Computed values

Cd2HgSe2Te [Imm2], (100) surface, 11.0 Å film; GGA-PBEsol; electron affinity (EA) 4.47 eV
AuCu₃In [Imma], (100) facet, 8.2 Å film; r2SCAN+SOC (remark: doubtful: it includes the strain energy of another functional's geometry); surface energy 1.26 J/m²
Sc₂IrCo [Fm-3m], (110) facet, 8.9 Å film; GGA-PBEsol; largest local spin magnetic moment μ_spin 0.000 μB
CdZn₅S₆ [R3]; DD-r2SCANH; computed widest gap in the density of states around EF 3.736 eV; computed occupied-unoccupied gap 3.736 eV
Cd3S2O [Cc]; MACE-MPA-0 (machine-learned potential); transverse wave speed cT in a polycrystalline solid 1.867 km s⁻¹; Debye characteristic temperature from elastic data 221.7 K
ZrRhPdAu [Pmmm], V_Pd⁰ defect, 32-atom cell; GGA-PBEsol (remark: doubtful: the average over energy may be far from the value at the Fermi level itself, and can even change the other way); density of states N(E) averaged over approximately EF ± 0.4 eV 0.390 states/eV per atom
Ta4GaGeC2 [P-6m2]; r2SCAN+SOC (remark: doubtful: it includes the strain energy of another functional's geometry); ΔEf -0.57 eV per atom
CaMgSb [I4/mmm]; TASK; density of states N(E) averaged over approximately EF ± 0.4 eV 0.109 states/eV per atom
SrAuAs [P6₃/mmc]; r2SCAN meta-GGA; cell parameter a 4.490 Å; length of lattice vector c 8.516 Å
Mo₃VTeSSe₆ [Pm]; rev-vdW-DF2; density of states N(E) averaged over approximately EF ± 0.4 eV 0.393 states/eV per atom; energy of mixing ΔE_mix (reference states: Mo₃VS₂Se₆ and Mo₃VTe₂Se₆, both in space group Pm) -5.755 meV per atom
LaCuGa3 [I4mm], (100) surface, 4.2 Å film; GGA-PBEsol (remark: doubtful); density of states N(E) averaged over approximately EF ± 0.2 eV 0.470 states/eV per atom
Bi₈S₉O₃ [P1]; GGA-PBEsol (remark: doubtful: the cell and its end members may not have kept one structure); energy of mixing ΔE_mix (reference states: Bi₂O₃ and Bi₂S₃, both in space group P31c) 18.44 meV per atom
kingstonite (Rh3S4) [C2/m], neutral S vacancy (site 1 of 4), 42-atom cell, S-rich; MACE-MPA-0 (machine-learned potential); defect formation enthalpy ΔHf 1.86 eV
NbRhCoGa [F-43m], (110) facet, 4.3 Å film; GGA-PBEsol; net magnetization 0.00 μB/atom
BaAgF₅ [P-1], (100) facet, 8.3 Å film; HSE06 hybrid DFT; computed band gap 3.27 eV
Sn4TeSe3 [Pm-3m]; LAK (remark: doubtful: it includes the strain energy of another functional's geometry); ΔEf -0.22 eV per atom